pyrochlore In$_2$Mn$_2$O$_7$, neutral manganese on the indium site, 44-atom cell; PBEsol; mean outward shift of the defect site's first shell of neighbours -0.185 Å; largest shift of a host atom 0.185 Å
GaBAs$_2$ in R3m, rhombohedral, neutral arsenic on the gallium site, 28-atom cell; PBE; mean outward shift of the defect site's first shell of neighbours 0.108 Å; largest shift of a host atom 0.260 Å
SiGe in Imm2, orthorhombic, neutral germanium monovacancy (site 2 of 5), 30-atom cell; PBEsol; mean outward shift of the defect site's first shell of neighbours -0.633 Å; largest shift of a host atom 2.227 Å
Na$_2$Li$_4$CdCl$_8$ in I4/mmm, tetragonal, neutral cadmium on the sodium site, 30-atom cell; PBE; mean outward shift of the defect site's first shell of neighbours 0.086 Å; largest shift of a host atom 0.726 Å
RuNi2Si6 in Immm, neutral Si-on-Ni antisite, 36-atom cell; PBEsol; mean outward shift of the defect site's first shell of neighbours 0.128 Å; largest shift of a host atom 0.175 Å
Ge2SiC in P3m1, neutral Ge vacancy (next to 3 Ge and 1 Si), 32-atom cell; PBEsol; mean outward shift of the defect site's first shell of neighbours -0.451 Å; largest shift of a host atom 0.485 Å
HfTiN$_2$ in P$\bar{6}$m2, hexagonal, neutral hafnium monovacancy, 36-atom cell; PBE; mean outward shift of the defect site's first shell of neighbours 0.082 Å; largest shift of a host atom 0.084 Å
Hf$_3$Zr$_2$N$_5$ in R$\bar{3}$m, rhombohedral, neutral nitrogen monovacancy (site 2 of 3), 30-atom cell; PBE; mean outward shift of the defect site's first shell of neighbours 0.050 Å; largest shift of a host atom 0.062 Å
monoclinic Cr$_5$Te$_8$, neutral chromium monovacancy (site 2 of 3), 26-atom cell; PBEsol; mean outward shift of the defect site's first shell of neighbours -0.008 Å; largest shift of a host atom 0.238 Å
TaWS$_2$Se$_2$ in P3m1, trigonal, neutral tantalum monovacancy, 24-atom cell; r²SCAN+rVV10; mean outward shift of the defect site's first shell of neighbours 0.043 Å; largest shift of a host atom 0.158 Å
Be$_4$MnRu in P6$_3$mc, hexagonal, neutral beryllium on the ruthenium site, 36-atom cell; PBE; mean outward shift of the defect site's first shell of neighbours 0.005 Å; largest shift of a host atom 0.073 Å
ferroelectric LiTaO3 in R3c, neutral Ta-on-Li antisite, 40-atom cell; PBE; mean outward shift of the defect site's first shell of neighbours 0.005 Å; largest shift of a host atom 0.178 Å
TaMoN2 in P63/mmc, neutral N vacancy, 32-atom cell; r2SCAN; mean outward shift of the defect site's first shell of neighbours 0.041 Å; largest shift of a host atom 0.099 Å
LiGa in Fd$\bar{3}$m, cubic, neutral gallium on the lithium site, 32-atom cell; r2SCAN; mean outward shift of the defect site's first shell of neighbours -0.011 Å; largest shift of a host atom 0.036 Å
KNaLi$_2$Te$_2$ in Pmma, orthorhombic, neutral potassium monovacancy, 24-atom cell; PBEsol; mean outward shift of the defect site's first shell of neighbours -0.044 Å; largest shift of a host atom 0.187 Å
Cd$_3$Zn$_3$S$_5$Se in P3m1, trigonal, neutral cadmium monovacancy (site 1 of 3), 36-atom cell; PBEsol; mean outward shift of the defect site's first shell of neighbours -0.194 Å; largest shift of a host atom 0.228 Å
In$_4$Ga$_2$P$_3$As$_3$ in P1, triclinic, neutral arsenic on the phosphorus site (site 3 of 3), 24-atom cell; r2SCAN; mean outward shift of the defect site's first shell of neighbours 0.053 Å; largest shift of a host atom 0.060 Å
Ta$_4$NbC$_5$ in R$\bar{3}$m, rhombohedral, neutral carbon monovacancy (site 3 of 3), 40-atom cell; PBEsol; mean outward shift of the defect site's first shell of neighbours 0.032 Å; largest shift of a host atom 0.044 Å
ilmenite-type ZnTiO$_3$, neutral oxygen monovacancy, 40-atom cell; r2SCAN; mean outward shift of the defect site's first shell of neighbours -0.120 Å; largest shift of a host atom 0.621 Å
WMoSe$_2$Te$_2$ in P3m1, trigonal, neutral tellurium on the selenium site (site 1 of 4), 48-atom cell; r²SCAN+rVV10; mean outward shift of the defect site's first shell of neighbours 0.063 Å; largest shift of a host atom 0.068 Å
rhombohedral GeSe in R3m, neutral Se vacancy, 32-atom cell; rev-vdW-DF2; mean outward shift of the defect site's first shell of neighbours -0.106 Å; largest shift of a host atom 0.701 Å
AuIn$_2$Sb$_2$ in P$\bar{1}$, triclinic, neutral gold on the indium site, 30-atom cell; PBEsol; mean outward shift of the defect site's first shell of neighbours -0.087 Å; largest shift of a host atom 0.392 Å
CoNiSi$_4$ in P4/mmm, tetragonal, neutral silicon on the nickel site, 24-atom cell; PBEsol; mean outward shift of the defect site's first shell of neighbours 0.094 Å; largest shift of a host atom 0.094 Å
AlSb in F-43m, neutral Al-on-Sb antisite, 32-atom cell; LDA; mean outward shift of the defect site's first shell of neighbours -0.099 Å; largest shift of a host atom 0.099 Å